Within r2SCAN shifted to the HSE06 gap + SOC, TlBi(CO3)2 (space group C2/c) is found to have a refractive index (589 nm, 20° from c) of 1.89, a b-axis refractive index at 589 nm of 2.00 and a n(589 nm) at 44° from the a axis of 2.07.
In experiments on LiHoF4 (I41/a), the refractive index is 1.464 (scheelite, in the basal plane) and the refractive index is 1.498 (single crystal, at 589 nm, along c). LiHoF4 (space group I41/a) was studied in r2SCAN shifted to the HSE06 gap, where its ordinary refractive index at 589 nm equals 1.49 and its refractive index along the c axis at 589 nm equals 1.50.